- InBi in P-6m2, +2% uniaxial strain along [0001]: TM (remark: doubtful: it relaxed to a cell whose proportions differ from the given one's by over 8%) near-Fermi-level density of states (DOS, window half-width ≈ 0.2 eV) 0.532 states/eV per atom, Fermi-surface average of vF 10.75 10⁵ m/s, elastic strain energy 1.975 meV per atom, longitudinal stress in uniaxial tension (+) or compression (−) 0.927 GPa
- HfAuGa in P-62m, on the lattice of HfRhGa: HSE near-Fermi-level density of states (DOS, window half-width ≈ 0.2 eV) 0.350 states/eV per atom
- ZrSi2 in P6_222: GGA-PBEsol near-Fermi-level density of states (DOS, window half-width ≈ 0.2 eV) 0.420 states/eV per atom
- PtAl4Ga in P4/mmm, on the lattice of PtAl4Si: BEEF-vdW near-Fermi-level density of states (DOS, window half-width ≈ 0.2 eV) 0.281 states/eV per atom
- Rh8Ge in I4/mmm: HISS near-Fermi-level density of states (DOS, window half-width ≈ 0.2 eV) 0.940 states/eV per atom
- VBPO in P4/nmm: MS2 near-Fermi-level density of states (DOS, window half-width ≈ 0.2 eV) 0.303 states/eV per atom, spin polarization near the Fermi level 66.53 %, largest atomic spin magnetic moment 2.222 μB
- Y2Ir6B in Fm-3m, -1% biaxial strain in the (001) plane: HSE near-Fermi-level density of states (DOS, window half-width ≈ 0.2 eV) 0.333 states/eV per atom, elastic strain energy 4.286 meV per atom, average in-plane stress (tensile positive) -4.620 GPa
- Co4Ni4N in I4/mmm: HSE near-Fermi-level density of states (DOS, window half-width ≈ 0.2 eV) 0.367 states/eV per atom, spin polarization near the Fermi level -38.47 %, largest atomic spin magnetic moment 2.133 μB
- Ni2CuSe6 in C2/m: mBEEF near-Fermi-level density of states (DOS, window half-width ≈ 0.2 eV) 0.434 states/eV per atom
- ZrSnSSe3 in Cm, +0.8% biaxial strain in the (100) plane: LDA near-Fermi-level density of states (DOS, window half-width ≈ 0.2 eV) 0.257 states/eV per atom
- cubic perovskite SrFeO3 in Pm-3m: HLE17 near-Fermi-level density of states (DOS, window half-width ≈ 0.2 eV) 0.202 states/eV per atom, spin polarization near the Fermi level 8.53 %, largest atomic spin magnetic moment 3.421 μB [lab value: ordered moment = 2.7 μB (perovskite, for Fe, 77 K, helical spin structure)]
- Fe5Pt3 in I-4m2, at 6 GPa: MS1 near-Fermi-level density of states (DOS, window half-width ≈ 0.2 eV) 0.679 states/eV per atom, spin polarization near the Fermi level -58.15 %, largest atomic spin magnetic moment 3.089 μB
- ordered Si0.5Sn0.5 in P6_3/mmc: WC near-Fermi-level density of states (DOS, window half-width ≈ 0.2 eV) 0.514 states/eV per atom, Fermi-surface average of vF 10.48 10⁵ m/s
- PbGe3C2 in P3m1: LDA (remark: doubtful) near-Fermi-level density of states (DOS, window half-width ≈ 0.2 eV) 0.124 states/eV per atom
- CrTi2ZrN4 in R3m: GGA-PBEsol near-Fermi-level density of states (DOS, window half-width ≈ 0.2 eV) 0.336 states/eV per atom, spin polarization near the Fermi level -18.45 %, largest atomic spin magnetic moment 2.122 μB
- Au6BBi2 in Fm-3m: rev-vdW-DF2 (remark: doubtful) near-Fermi-level density of states (DOS, window half-width ≈ 0.2 eV) 0.387 states/eV per atom